the post-reactive complex in the gas-phase abstraction reaction of MoCl4 with SiH3 to give MoCl3 and SiH3Cl (quartet spin state) was studied in PW6B95-D3(BJ)//ωB97X-D3(BJ) (remark: not checked against measurements), where its enthalpy at 298 K relative to the separated reactants equals -133.0 kJ/mol.

Within PBE0-D3(BJ)//ωB97X-D3(BJ), the product complex of the gas-phase protolysis WOF4 + HCl → WOClF3 + HF (singlet) (remark: not checked against measurements) is found to have an enthalpy at 298 K relative to the separated reactants of -9.0 kJ/mol.

the reactant complex of the gas-phase ligand exchange Ir(acac)(cod) + AlH3 → IrH(cod) + AlH2(acac) (singlet; acac: acetylacetonate, cod: 1,5-cyclooctadiene) was studied in ωB97M-V//ωB97X-D3(BJ) (remark: not checked against measurements), where its enthalpy at 298 K relative to the separated reactants equals -72.4 kJ/mol.

Within PBE0-D3(BJ)//ωB97X-D3(BJ), a reaction intermediate of Ti(CH3)Cl3 + BH3 → TiH(CH3)Cl2 + BH2Cl (ligand exchange, gas phase) (singlet spin state, old bonds retained alongside the new) (remark: not checked against measurements) is found to have an enthalpy at 298 K relative to the separated reactants of -76.4 kJ/mol.